Calculated properties

MoF<sub>6</sub> → Si<sub>2</sub>Cl<sub>6</sub> → H<sub>2</sub> thermal ALD cycle for MoSi<sub>2</sub> on Si-terminated hex-MoSi<sub>2</sub>(10-11), doses: 10 Pa for 2 s then 100 Pa for 10 s then 100 Pa for 10 s, with 5 s purges
functional: a mean-field microkinetic model on optB88-vdW//rev-vdW-DF2 (worse than guessing on published processes)
remark: this model missed its lab check; saturation is unsure, as dense layers rebuild the surface; self-limited growth, off the film's composition
net Mo growth per cycle (400 °C): 0.21 atoms/nm²
net Si growth per cycle (400 °C): 0.00 atoms/nm²

Mo thermal ALD on Mo(111) with MoF<sub>6</sub> as the precursor and NH<sub>3</sub> as the co-reactant, doses: 10 Pa for 2 s then 100 Pa for 10 s, with 5 s purges
functional: a mean-field microkinetic model on r2SCAN+rVV10//rev-vdW-DF2 (worse than guessing on published processes)
remark: this model missed its lab check; saturation is unsure, as dense layers rebuild the surface; no growth of Mo, with solid MoF3 favoured; that may be false, as this functional puts deposition too far uphill
net Mo growth per cycle (100 °C): 0.00 atoms/nm²
net Mo growth per cycle (200 °C): 0.00 atoms/nm²